- Al2Sr3Ge2 in C2/m: r²SCAN density of states at the Fermi level 0.36 per eV per atom
- RbNiInCl6 in P312: r2SCAN+U+rVV10 magnetization M 0.22 μB/atom
- BaHfBr6 in C2/m: HSE06 computed electronic band gap 3.96 eV
- Fe3YGe2 in P63/mmc: r²SCAN real part of the dielectric function at 633 nm -4.6, imaginary permittivity ε″ at 633 nm 17
- Cs2SBr4 in I4/mmm: r2SCAN+rVV10 shifted to the HSE06 gap long-wavelength limit of the optical refractive index n∞ 1.94, high-frequency dielectric constant 3.78, refractive index at 589 nm 2.06, static electronic birefringence 0.473, birefringence (λ = 589 nm) 0.600, reciprocal dispersive power 11
- PtPd2Te6 in C2/m: r2SCAN+rVV10 ΔEf -0.32 eV/atom
- Rb2SiTeSe2 in C2/m: r2SCAN+rVV10 shifted to the HSE06 gap refractive index along the b axis at 589 nm 2.06, index of refraction at 589 nm approximately perpendicular to the bc-plane 2.20, refractive index (589 nm, 6° from c) 2.33
- In2Te3 in Cc: r2SCAN+rVV10 me* 0.15 m_e [experiment: In2Te3 (F-43m): electron mass 0.7 m_e (300 K)]
- Ag6Te2Se in C2/m: r²SCAN imaginary part of the interband dielectric function at 0.5 eV 4.9, imaginary part of the interband dielectric function at 0.75 eV 4.4, imaginary part of the interband dielectric function at 1 eV 5.3, imaginary part of the interband dielectric function at 1.25 eV 9.2, imaginary part of the interband dielectric function at 1.5 eV 12, imaginary part of the interband dielectric function at 2 eV 8.8
- Ba2SiTe5 in Pnma: r2SCAN+rVV10 average net Bader charge per Ba atom 1.40 e, average net Bader charge per Si atom 0.81 e, average net Bader charge per Te atom -0.72 e
- Zn5Cu12Sr2 in R-3m: r²SCAN computed electronic band gap 0.00 eV
- RbSO4F in P-1: r²SCAN splitting of the top two valence bands 0.01 eV